DFT results

r2SCAN + T-matrix and Boltzmann transport gives a P-for-O substitution in wurtzite BeO (charge state -1, free-carrier scattering neglected, defect concentration 1 × 10²⁰ cm⁻³) (remark: this method missed its lab check on dopants that give free carriers; the defect's scattering is probably a little low; the change in the bonds probably reaches beyond the atoms calculated) a defect contribution to the mean phonon scattering rate at 3 THz of 0.92 ns⁻¹, a defect contribution to the mean phonon scattering rate at 4 THz of 3.8 ns⁻¹, a defect contribution to the mean phonon scattering rate at 6 THz of 44 ns⁻¹, a defect contribution to the mean phonon scattering rate at 8 THz of 210 ns⁻¹, a defect contribution to the mean phonon scattering rate at 12 THz of 120 ns⁻¹ and a defect contribution to the mean phonon scattering rate at 16 THz of 120 ns⁻¹.